First-principles data

Task: estimate the TASK result for O-vacancy defect near the interface of an amorphous ZrO₂ film on amorphous Al₂O₃ (depth in a-Al₂O₃ = 1.9 Å, relative to interface 1) (remark: one site in one model; a metastable level in HSE06; includes a wider rearrangement of the stack; the same calculation in HSE06 missed its lab check).
Answer: thermodynamic charge-state transition energy (+1/0) measured from the valence band top of amorphous ZrO₂ 3.31 eV